Simulation summary

When gaseous Sc(OH)2⁻ (singlet, anion of: dihydroxoscandium) is calculated with ωB97X-D3(BJ), the ZPE is 0.633 eV, the lowest harmonic frequency is 97 cm⁻¹ and the highest harmonic vibrational frequency is 4029 cm⁻¹.

We ran DD-PBE0 on HSE06 geometries on Mg on Si's site next to N on O's site in α-quartz SiO2 (P3221) (charge +1, spin 1, about C1 symmetry, nucleus: Si with 4 O at 1.59 to 1.83 Å, 2.92 Å from the atom with the most spin) and found that its site spin magnetisation (Voronoi-cell integration) is 0.018 electrons.